{"formula": "H-elimination step cyclo[C(CH2O)CHCHCHCH]* → cyclo[C(CHO)CHCHCHCH]* + H* on an Rh(100) slab", "xc": "rev-vdW-DF2", "length of the breaking C-H bond in the transition state [Å]": 1.64, "magnitude of the TS imaginary frequency with the slab atoms held fixed [1/cm]": 706, "net adsorbate charge at the transition state from Bader analysis [e]": -0.51, "change in forward activation energy on including zero-point energy [eV]": -0.19}
{"formula": "Ir(acac)2* + O* → Ir(CH3C(O)CHC(CH2)O)(acac)* + OH* on Ir(100)", "case": "acac: acetylacetonate", "xc": "rev-vdW-DF2", "remark": "the barrier may be too low, as DFT didn't follow the whole path; the barrier may be far too high, as the path may not begin at the reactant's lowest pose", "length of the breaking C-H bond in the transition state [Å]": 1.49, "hydrogen-oxygen distance in the activated complex (bond being formed) [Å]": 1.13, "magnitude of the TS imaginary frequency with the slab atoms held fixed [1/cm]": 714, "net adsorbate charge at the transition state from Bader analysis [e]": -0.95, "change in forward activation energy on including zero-point energy [eV]": -0.05}
{"formula": "H abstraction from adsorbed Ru(acac)2(CO)2, giving Ru(CH3C(O)CHC(CH2)O)(acac)(CO)2* and H*, on ruthenium(0001) bearing a CH3 precoverage of 5.0 nm⁻²", "case": "1.59 nm² cell, acac: acetylacetonate", "xc": "rev-vdW-DF2", "length of the breaking C-H bond in the transition state [Å]": 1.42, "magnitude of the TS imaginary frequency with the slab atoms held fixed [1/cm]": 746, "net adsorbate charge at the transition state from Bader analysis [e]": -1.18, "change in forward activation energy on including zero-point energy [eV]": -0.13}
{"formula": "the reaction CH* → C* + H* on Si-terminated tetragonal WSi2(112) precovered with 4.8 Cl per nm²", "case": "1.24 nm² cell", "xc": "rev-vdW-DF2", "remark": "the surface itself rearranges", "length of the breaking C-H bond in the transition state [Å]": 1.87, "magnitude of the TS imaginary frequency with the slab atoms held fixed [1/cm]": 643, "net adsorbate charge at the transition state from Bader analysis [e]": -2.04, "change in forward activation energy on including zero-point energy [eV]": -0.15}
{"formula": "CH2C* → CHC* + H*, Al/Cu-terminated θ-CuAl2(101)", "xc": "rev-vdW-DF2", "length of the breaking C-H bond in the transition state [Å]": 1.78, "magnitude of the TS imaginary frequency with the slab atoms held fixed [1/cm]": 818, "net adsorbate charge at the transition state from Bader analysis [e]": -2.77, "change in forward activation energy on including zero-point energy [eV]": -0.19}
{"formula": "dissociation of adsorbed CH3CH2CH2 into adsorbed CH3CHCH2 and H on the Co/Si-terminated CoSi2(110) surface", "xc": "rev-vdW-DF2", "length of the breaking C-H bond in the transition state [Å]": 1.56, "magnitude of the TS imaginary frequency with the slab atoms held fixed [1/cm]": 724, "net adsorbate charge at the transition state from Bader analysis [e]": -0.31, "change in forward activation energy on including zero-point energy [eV]": -0.13}
{"formula": "reaction NiCp(NO)* → Ni(cyclo[CCHCHCHCH])(NO)* + H* on Al/Ni-terminated NiAl(110) precovered with 2.1 CH3CH(CH2)CH3 per nm²", "case": "in-plane cell area 0.94 nm²", "xc": "rev-vdW-DF2", "length of the breaking C-H bond in the transition state [Å]": 1.74, "magnitude of the TS imaginary frequency with the slab atoms held fixed [1/cm]": 722, "net adsorbate charge at the transition state from Bader analysis [e]": -2.17, "change in forward activation energy on including zero-point energy [eV]": -0.22}
{"formula": "elementary step CH3C(CH2)NH2* → CH2C(CH2)NH2* + H* on the Si-terminated (111) surface of NiSi2 at a preadsorbed Si coverage of 15.6 nm⁻²", "case": "in-plane cell area 1.15 nm²", "xc": "rev-vdW-DF2", "remark": "the surface itself rearranges; the layer rearranges into a lower form than its reference", "length of the breaking C-H bond in the transition state [Å]": 1.60, "magnitude of the TS imaginary frequency with the slab atoms held fixed [1/cm]": 816, "net adsorbate charge at the transition state from Bader analysis [e]": -0.64, "change in forward activation energy on including zero-point energy [eV]": -0.17}
{"formula": "reaction of adsorbed Cp with adsorbed atomic O to form adsorbed cyclo[CCHCHCHCH] and adsorbed OH on Cu(111)", "xc": "rev-vdW-DF2", "length of the breaking C-H bond in the transition state [Å]": 1.48, "hydrogen-oxygen distance in the activated complex (bond being formed) [Å]": 1.20, "magnitude of the TS imaginary frequency with the slab atoms held fixed [1/cm]": 1314, "net adsorbate charge at the transition state from Bader analysis [e]": -1.20, "change in forward activation energy on including zero-point energy [eV]": -0.16}
{"formula": "the reaction Ni(tmeda)Cl2* → Ni(CH3N(CH2)CH2CH2N(CH3)CH3)Cl2* + H* on Ni/Si-terminated NiSi(111) precovered with 3.9 I per nm²", "case": "1.54 nm² cell, tmeda: tetramethylethylenediamine", "xc": "rev-vdW-DF2", "remark": "the barrier may be too high, as the path starts above the reactants' lowest state; the barrier may be too low, as DFT didn't follow the whole path", "length of the breaking C-H bond in the transition state [Å]": 1.68, "magnitude of the TS imaginary frequency with the slab atoms held fixed [1/cm]": 601, "net adsorbate charge at the transition state from Bader analysis [e]": -0.64, "change in forward activation energy on including zero-point energy [eV]": -0.16}
{"formula": "CH3C(CH)NH2(ads) → CH3C(C)NH2(ads) + H(ads) on the Pt(111) surface", "xc": "rev-vdW-DF2", "length of the breaking C-H bond in the transition state [Å]": 1.41, "magnitude of the TS imaginary frequency with the slab atoms held fixed [1/cm]": 547, "net adsorbate charge at the transition state from Bader analysis [e]": 0.21, "change in forward activation energy on including zero-point energy [eV]": -0.15}
{"formula": "reaction TaCp(CO)4* → Ta(cyclo[CCHCHCHCH])(CO)4* + H* on N-terminated ε-TaN(10-11)", "xc": "rev-vdW-DF2", "remark": "a lower path, on which other bonds change too, may exist", "length of the breaking C-H bond in the transition state [Å]": 1.40, "magnitude of the TS imaginary frequency with the slab atoms held fixed [1/cm]": 1082, "net adsorbate charge at the transition state from Bader analysis [e]": -1.75, "change in forward activation energy on including zero-point energy [eV]": -0.11}
{"formula": "the reaction CH3CHCHC* → CH3CCHC* + H* on Sc/Si-terminated ScSi(010) (axes c < a < b)", "xc": "rev-vdW-DF2", "length of the breaking C-H bond in the transition state [Å]": 1.67, "magnitude of the TS imaginary frequency with the slab atoms held fixed [1/cm]": 1011, "net adsorbate charge at the transition state from Bader analysis [e]": -2.22, "change in forward activation energy on including zero-point energy [eV]": -0.16}
{"formula": "reaction MoO2(acac)2* → MoO2(CH3C(O)CC(CH3)O)(acac)* + H* on Mo(110) precovered with 4.6 O per nm²", "case": "1.75 nm² cell, acac: acetylacetonate", "xc": "rev-vdW-DF2", "length of the breaking C-H bond in the transition state [Å]": 1.59, "magnitude of the TS imaginary frequency with the slab atoms held fixed [1/cm]": 1110, "net adsorbate charge at the transition state from Bader analysis [e]": -2.71, "change in forward activation energy on including zero-point energy [eV]": -0.17}
{"formula": "reaction Ru(C6H6)(chd)* → Ru(cyclo[CCHCHCHCHCH])(chd)* + H* on Al-terminated RuAl(100) precovered with 14.9 Al per nm²", "case": "1.61 nm² cell, chd: 1,3-cyclohexadiene", "xc": "rev-vdW-DF2", "remark": "the layer is metastable", "length of the breaking C-H bond in the transition state [Å]": 1.52, "magnitude of the TS imaginary frequency with the slab atoms held fixed [1/cm]": 1060, "net adsorbate charge at the transition state from Bader analysis [e]": -1.11, "change in forward activation energy on including zero-point energy [eV]": -0.18}
{"formula": "(CH3)2NNH2(ads) → CH3N(CH2)NH2(ads) + H(ads) on the Co(0001) surface", "xc": "rev-vdW-DF2", "length of the breaking C-H bond in the transition state [Å]": 1.50, "magnitude of the TS imaginary frequency with the slab atoms held fixed [1/cm]": 988, "net adsorbate charge at the transition state from Bader analysis [e]": -0.12, "change in forward activation energy on including zero-point energy [eV]": -0.17}